Simulation summary

DFT-r2SCAN predicts that Ba6PdPt2Ag (R3) has a computed band gap of 0.00 eV. DFT-r2SCAN gives Ca2La3Ru (Immm) a reflectance (450 nm) of 46 %, a reflectance (550 nm) of 53 %, a reflectance (633 nm) of 59 % and a reflectance (650 nm) of 59 %. DFT-r2SCAN predicts that Ca2Ru2Si2B (C2/m) has a mean Bader basin volume (Ca) of 13.4 Å³, a mean Bader basin volume (Ru) of 22.3 Å³, a mean Bader basin volume (Si) of 19.9 Å³ and a mean Bader basin volume (B) of 13.2 Å³. DFT-r2SCAN predicts that Nb2V3B6 (Cmmm) has a mean interband ε2 from 800 to 2500 nm of 35.